Computed values

According to DFT (LDA), a neutral S vacancy (site 3 of 3) in NbPtS3Se (Pm) (24-atom cell) has a mean density of states in a window of roughly ±0.4 eV centred on EF of 0.251 states/eV per atom.
According to DFT-HSE06, Pt2AlIn2 (Cm) has a mean density of states in a window of roughly ±0.4 eV centred on EF of 0.184 states/eV per atom and an alloy formation enthalpy from the P-3m1 parent compounds Pt2In3 and Pt2Al3 of 83.75 meV atom⁻¹.
According to r2SCAN+rVV10, a neutral P-on-Cu antisite in Sr2CoCuP2 (P-6m2) (24-atom cell) has a mean density of states in a window of roughly ±0.4 eV centred on EF of 0.445 states/eV per atom, a spin polarization around the Fermi energy of -47.16 % and a largest atomic spin magnetic moment of 1.427 μ_B.
According to DFT-PBEsol, a La substitutional on Nb in A15 Nb3Au (16.7% La doping) has a mean density of states in a window of roughly ±0.4 eV centred on EF of 0.981 states/eV per atom.